Simulation summary

Task: estimate the PET-MAD-S 1.6 (machine-learned potential) result for O1-LiTiS<sub>2</sub> (+1.6% (11-20) biaxial strain).
Answer: energy relative to the unstrained structure 3.667 meV atom⁻¹ and mean in-plane normal stress in the tension-positive convention 2.283 GPa

Q: What does MACE-MPA-0 (machine-learned potential) give for tetragonal YC<sub>2</sub> (I4/mmm, no. 139) (sheared by +1.5% between the [001] and [100] axes)?
A: The energy relative to the unstrained structure is 0.076 meV atom⁻¹ and the shear stress is 0.115 GPa.

Task: estimate the PBE result for Be<sub>2</sub>C (Fm-3m, no. 225) (+1.6% (001) biaxial strain).
Answer: energy relative to the unstrained structure 5.409 meV atom⁻¹ and mean in-plane normal stress in the tension-positive convention 8.807 GPa

Q: What does GFN1-xTB (tight binding) give for wurtzite BP (-1% (0001) biaxial strain)?
A: The energy relative to the unstrained structure is 3.283 meV atom⁻¹ and the mean in-plane normal stress in the tension-positive convention is -4.476 GPa.

Q: What does PET-MAD-S 1.6 (machine-learned potential) give for GaAlN<sub>2</sub> (R-3m, no. 166) (+1.6% [0001] uniaxial strain, lateral dimensions fixed)?
A: The energy relative to the unstrained structure is 4.252 meV atom⁻¹ and the longitudinal stress in uniaxial tension (+) or compression (−) is 9.655 GPa.

Task: estimate the MACE-MPA-0 (machine-learned potential) result for Pt (Fm-3m) (+1.5% uniaxial strain along [110]).
Answer: energy relative to the unstrained structure 1.303 meV atom⁻¹ and longitudinal stress in uniaxial tension (+) or compression (−) 1.632 GPa

Q: What does Stillinger-Weber (force field) give for zinc blende ZnSe (F-43m, no. 216) (+2% (111) biaxial strain)?
A: The energy relative to the unstrained structure is 6.614 meV atom⁻¹ and the mean in-plane normal stress in the tension-positive convention is 2.387 GPa.

Q: What does PBEsol give for MgZnSe<sub>2</sub> (R-3m, no. 166) (sheared by +3.38% between the [11-20] and [0001] axes)?
A: The energy relative to the unstrained structure is 2.261 meV atom⁻¹ and the shear stress is 1.106 GPa.

Task: estimate the MACE-MPA-0 (machine-learned potential) result for β′-CuZn (+2% (111) biaxial strain).
Answer: energy relative to the unstrained structure 7.720 meV atom⁻¹ and mean in-plane normal stress in the tension-positive convention 4.574 GPa

Task: estimate the GFN1-xTB (tight binding) result for zinc blende InP (-1.2% [111] uniaxial strain).
Answer: energy relative to the unstrained structure 0.990 meV atom⁻¹ and longitudinal stress in uniaxial tension (+) or compression (−) -1.016 GPa

Q: What does SevenNet-0 (machine-learned potential) give for osbornite (TiN) (under biaxial strain of +1% in the (110) plane, other dimensions fixed)?
A: The energy relative to the unstrained structure is 4.027 meV atom⁻¹ and the mean in-plane normal stress in the tension-positive convention is 6.593 GPa.

Task: estimate the PET-OMAD-S (machine-learned potential) result for 6H-SiC (P63mc) (+1.6% uniaxial strain along [0001], other dimensions held).
Answer: energy relative to the unstrained structure 4.248 meV atom⁻¹ and longitudinal stress in uniaxial tension (+) or compression (−) 8.053 GPa

Q: What does revTPSS give for GaAl<sub>2</sub>N<sub>3</sub> (I4/mmm, no. 139) (+3% [100] uniaxial strain, lateral dimensions fixed)?
A: The energy relative to the unstrained structure is 12.56 meV atom⁻¹ and the longitudinal stress in uniaxial tension (+) or compression (−) is 15.21 GPa.

Q: What does PET-MAD-S 1.6 (machine-learned potential) give for Ta (Im-3m, no. 229) (+1.5% (001) biaxial strain)?
A: The energy relative to the unstrained structure is 2.990 meV atom⁻¹ and the mean in-plane normal stress in the tension-positive convention is 1.716 GPa.

Q: What does PBE give for rock salt BaS (Fm-3m, no. 225) (-1.5% (111) biaxial strain)?
A: The energy relative to the unstrained structure is 3.484 meV atom⁻¹ and the mean in-plane normal stress in the tension-positive convention is -1.088 GPa.

Q: What does r2SCAN give for rock salt LaP (Fm-3m, no. 225) (-0.75% [001] uniaxial strain)?
A: The energy relative to the unstrained structure is 0.813 meV atom⁻¹ and the longitudinal stress in uniaxial tension (+) or compression (−) is -1.244 GPa.